First-principles data

Formula & System & Method & Remark & Result \\
\hline
the reaction CH2C(OH)CHCO* → CH2C(O)CHCO* + H* on Rh(100) & - & harmonic transition-state theory on optB88-vdW//rev-vdW-DF2 & the same calculation in rev-vdW-DF2 missed its lab check on barriers & log10 k$_{fwd}$ (s⁻¹) at 200 °C 9.4; log10 k$_{fwd}$ (s⁻¹) at 300 °C 10.0; log10 k$_{fwd}$ (s⁻¹) at 400 °C 10.5; base-10 logarithm of the per-site reverse rate constant in s⁻¹ at 300 °C and unit coverages 4.2; reactive sticking coefficient at 300 °C (log10) 0.0 \\
HCOOH* → HCOO* + H* on Ru(10-15) precovered with 0.6 cymene nm⁻² & 1.69 nm² cell, cymene: p-cymene & harmonic transition-state theory on optB88-vdW//rev-vdW-DF2 & the same calculation in rev-vdW-DF2 missed its lab check on clean surfaces' barriers; an adsorbed state may be short-lived; the search may have missed a lower arrangement of the layer & log10 k$_{fwd}$ (s⁻¹) at 200 °C 8.7; log10 k$_{fwd}$ (s⁻¹) at 300 °C 9.5; log10 k$_{fwd}$ (s⁻¹) at 400 °C 10.1 \\